Computed values

SnIrHf in P-62m, hexagonal, (11-21)-oriented surface, terminated by 2 Ir, with 2 Hf beneath by r²SCAN -> work function 4.2 eV
Zn6Pr2Ge3 in P-62m, hexagonal, (11-21)-oriented surface, terminated by 4 Zn, with Zn beneath by r²SCAN -> work function 3.8 eV
Sc5Te2 in Cmcm, orthorhombic, (110)-oriented surface, Sc-terminated, with Sc, Te, Sc and Sc beneath by r²SCAN -> work function 3.1 eV
RuLa3Si3 in C2/m, monoclinic, (001)-oriented surface, LaSi-terminated, with La beneath by r²SCAN -> work function 2.5 eV
GaMoTaTi in P4mm, tetragonal, (100)-oriented surface, terminated by a half-occupied layer of MoGa, with TiTa beneath by r²SCAN -> work function 3.9 eV
Sr2Cu3O4Cl2 in I4/mmm, (103) surface, ending in Cu over O2Cl by r²SCAN -> work function 3.6 eV
PtZnAsO6 in P-31c, trigonal, (10-12)-oriented surface, terminated by 2 O, with O beneath by r²SCAN -> work function 6.9 eV
InNbHf2 in P4/mmm, tetragonal, (100)-oriented surface, terminated by 2 Hf, with NbIn beneath by r²SCAN -> work function 3.5 eV
B2 GaRu, (111)-oriented surface, Ru-terminated, with Ga beneath by r²SCAN -> work function 4.7 eV
Ga2Au in Fm-3m, cubic, (100)-oriented surface, terminated by a half-occupied layer of Au, with 2 Ga beneath by r²SCAN -> work function 4.6 eV
Co2TaB in P21/c, monoclinic, (011)-oriented surface, Co-terminated, with B beneath by r²SCAN -> work function 4.7 eV
V3(P2S6)2 in C2, (13-3) surface, ending in 2 P over V3S10 by r²SCAN+rVV10 -> work function 6.0 eV
Al16Ru7Zr6 in Fm-3m, cubic, (100)-oriented surface, Zr4Ru3-terminated, with 4 Al beneath by r²SCAN -> work function 3.7 eV
Al5Zn3 in P4/mmm, tetragonal, (001)-oriented surface, Zn-terminated, with Zn and Zn beneath by r²SCAN -> work function 4.4 eV
GeVTe3 in P-1, triclinic, (01-2)-oriented surface, Te-terminated, with Ge beneath by r²SCAN+rVV10 -> work function 5.0 eV
Pd2BaP4 in I4/mmm, tetragonal, (110)-oriented surface, terminated by a half-occupied layer of Ba, with 2 P beneath by r²SCAN -> work function 3.0 eV
Ba2Zn2Bi2O in P63/mmc, (0001) surface, ending in Zn over Bi by r²SCAN+rVV10 -> work function 4.8 eV
ZnIr3Sc4 in R-3m, rhombohedral, (01-12)-oriented surface, IrZn-terminated, with 2 Sc beneath by r²SCAN -> work function 4.0 eV
YLa2Si2 in P4/mbm, tetragonal, (110)-oriented surface, terminated by 2 Y, with La beneath by r²SCAN -> work function 2.8 eV
Ni2MnIn in Fm-3m, (111) surface, ending in half a plane of Mn over Ni by r²SCAN -> work function 3.9 eV
CuNi3 in C2/m, monoclinic, (20-1)-oriented surface, terminated by a half-occupied layer of Cu, with Ni beneath by r²SCAN -> work function 4.6 eV
Cu3AsSe3S in Cm, monoclinic, (001)-oriented surface, terminated by a half-occupied layer of Cu, with SeS beneath by r²SCAN -> work function 4.9 eV
V4TaB6 in Cmmm, orthorhombic, (131)-oriented surface, B-terminated, with VB2 beneath by r²SCAN -> work function 4.7 eV
Nb8La3O24 in C2/m, monoclinic, (001)-oriented surface, terminated by a half-occupied layer of O, with 4 Nb beneath by r²SCAN -> work function 5.4 eV
Heusler Pd2TiAl in Fm-3m, (100) surface, ending in half a plane of Pd over TiAl by r²SCAN -> work function 4.2 eV
AuPt2IrBa8 in Cmmm, orthorhombic, (110)-oriented surface, Ba-terminated, with Ba and 2 Pt beneath by r²SCAN -> work function 2.1 eV
FeMo2B2 in P4/mbm, tetragonal, (110)-oriented surface, Mo-terminated, with 2 Fe beneath by r²SCAN -> work function 4.5 eV
CeNiAl4 in Cmcm, (010) surface, ending in Al over Ce by r²SCAN -> work function 3.8 eV
Ag5Cu in P4/mmm, tetragonal, (001)-oriented surface, Ag-terminated, with Ag, Ag, Ag and Cu beneath by r²SCAN -> work function 4.2 eV
NaCl-type YP, (111)-oriented surface, terminated by a half-occupied layer of P, with Y beneath by r²SCAN -> work function 5.4 eV
Ga4LaSr in P6/mmm, hexagonal, (0001)-oriented surface, terminated by 2 Ga, with La beneath by r²SCAN -> work function 4.4 eV
Nb10Si7 in P-31m, trigonal, (0001)-oriented surface, terminated by a half-occupied layer of Nb, with 3 Nb beneath by r²SCAN -> work function 3.5 eV